First-principles data

Within DFT (PBEsol), α-NiS (space group P63/mmc) (+2.4% biaxial strain in the (11-20) plane, other dimensions held) is found to have a lowest optical phonon at the zone centre (negative if imaginary) of 67.61 cm⁻¹.
Within DFT (r2SCAN), Hf₃Zr₃AlPb (space group R-3) is found to have a density of 9.989 g/cm³, a mean distance to the nearest neighbour of 2.835 Å, a lattice constant a of 7.886 Å, a lattice constant c of 19.32 Å and a mean distance from the Pb site to its 12 nearest neighbours of 3.128 Å.
KLi₂AuO₂ (space group I4mm) (+1.5% strain applied along the [110] axis) was studied in DFT (PBE), where its volume equals 15.1 Å³/atom.
Within DFT (PBE), Cr₆AlSiC₄ (space group P-6m2) is found to have a magnetic moment of 0.41 μB/atom.
Within DFT (PBEsol), TiTaGe₄ (space group F222) is found to have a volume of 15.7 Å³/atom.
ZrWO₅ (space group I4mm) was studied in DFT (r2SCAN), where its calculated band gap equals 1.80 eV.
Within MACE-MPA-0 (machine-learned potential), Hf₃Ge₃N₈ (space group R-3m) is found to have a lowest optical phonon at the zone centre (negative if imaginary) of -26.37 cm⁻¹.
A freestanding sheet of molybdenum(IV) telluride was studied in DFT (PBE), where its work function equals 4.51 eV.
Within DFT (PBEsol), SnGeSi₂O₈ (space group Immm) is found to have an electron effective mass of 0.30 m_e.
RbKCa₂F₆ (space group Fm-3m) (+2% strain applied along the [001] axis) was studied in r2SCAN+D4, where its calculated smallest direct gap equals 7.141 eV.
HfWO5 (space group I4mm) was studied in DFT (r2SCAN), where its lattice constant a equals 5.288 Å, its lattice constant c equals 9.598 Å, its density equals 5.473 g/cm³ and its mean distance to the nearest neighbour equals 1.867 Å.
Within DFT (PBE), Ge3Si3N8 (space group Pm) is found to have a shortest distance from Si to its first shell of neighbours of 1.743 Å and a longest distance from Si to its first shell of neighbours of 1.793 Å.